First-principles data

scalar-relativistic r2SCAN run on two-atom system of uncharged Ni and Tl in free space, lowest-lying state found, measured from the free-atom dissociation limit (remark: not checked against measurements; lacks spin-orbit coupling, which matters here) finished: interatomic potential at 1 Å = 185.4 eV, interatomic potential at 1.1 Å = 118.5 eV, interatomic potential at 1.2 Å = 75.77 eV, interatomic potential at 1.3 Å = 48.10 eV, interatomic potential at 1.4 Å = 30.35 eV, interatomic potential at 1.5 Å = 18.61 eV
hybrid DFT (HSE06) run on Pt_Mo–H_ad complex in free-standing monolayer 2H-MoS₂ (remark: such sites, shapes and spins missed their lab check) finished: shortest Pt–S bond length, charge state -1 = 2.31 Å, q_Bader(Pt), charge state -1 = 0.23 e, shortest H–S bond length, charge state -1 = 1.35 Å, perpendicular height of the H atom above the sheet's outermost atomic plane for q = -1 = 1.12 Å, q_Bader(H), charge state -1 = -0.02 e
DFT (r2SCAN) run on amorphous Ga-Zn-O with Ga:Zn = 1:2, O atom (bonded to 1 Ga and 3 Zn; 2.91 Å from the defect) at an O vacancy (charge 0; the missing O was bonded to 2 Ga and 1 Zn; nearest metals Ga at 1.6 Å, Ga at 1.6 Å, Zn at 2.9 Å, Zn at 3.4 Å and Zn at 3.4 Å) (remark: not checked against measurements; a learned potential made the glass; includes a lasting rearrangement of the glass; with the core hole its sign may differ) finished: initial-state oxygen 1s core-electron binding energy minus its mean value in the film without defects = 0.22 eV, initial-state chemical shift of the O 1s XPS binding energy from the same atom's defect-free value = -0.11 eV
r2SCAN+rVV10//rev-vdW-DF2 run on reaction ScCl* + H* → Sc* + HCl* on Al/Sc-terminated Al₃Sc(111) (remark: the same calculation in rev-vdW-DF2 missed its lab check; no saddle, and the path may rise further) finished: maximum energy along the proposed reaction path, relative to the separately adsorbed reactants = 3.12 eV